{"compound": "Rh(111) under 3% of biaxial tension", "method": "GGA-PBEsol", "surface d-band centre of Rh, referenced to the Fermi energy [eV]": -1.69}